We ran DFT (LDA) on Pb₂ZnO₃ in P3̄m1 (remark: doubtful: the cell is unstable against strain in DFT) and found that its shear modulus (Hill average) is 21.43 GPa, its Young's modulus (Hill average) is 60.90 GPa, its elastic constant C11 is 139.5 GPa, its elastic constant C12 is 129.7 GPa, its elastic constant C13 is 103.6 GPa and its elastic constant C33 is 213.0 GPa.
When Bi2Si3O9 in P63/m is calculated with SCAN, the hole mass (harmonic mean over directions) is 2.049 m_e.
When AgZnBi in C2/m (+2.4% biaxial strain in the (010) plane) is calculated with PET-OMat-S (machine-learned potential), the volume is 24 Å³ per atom.
We ran PET-OMat-S (machine-learned potential) on SrCaAu₂In₂ in P3̄m1 and found that its lowest optical phonon at the zone centre (negative if imaginary) is 46.87 cm⁻¹.